First-principles data

We ran r2SCAN on HSE06 geometries on silver at the silicon position in 3C-silicon carbide (3C polytype, charge -2, spin 1/2, about C3v symmetry, nucleus: C with 4 Si at 1.87 to 1.91 Å, 2.9 Å from the atom with the most spin, mean of 3 alike) (remark: in a test radical the isotropic part was over 25% off the all-electron value) and found that its isotropic HFCC for ¹³C is 16.7 MHz and its dipolar part of the ¹³C hyperfine interaction, (A∥ − A_iso)/2 is 3.61 MHz.
We ran r2SCAN on HSE06 geometries on Be on C's site next to Mg on C's site in C [Fd-3m] (charge +1, spin 1/2, about Cs symmetry, nucleus: C with 4 C at 1.53 to 1.55 Å, 2.37 Å from the atom with the most spin, mean of 2 alike) (remark: in a test radical the isotropic part was over 25% off the all-electron value) and found that its isotropic HFCC for ¹³C is 22.7 MHz and its dipolar part of the ¹³C hyperfine interaction, (A∥ − A_iso)/2 is 4.41 MHz.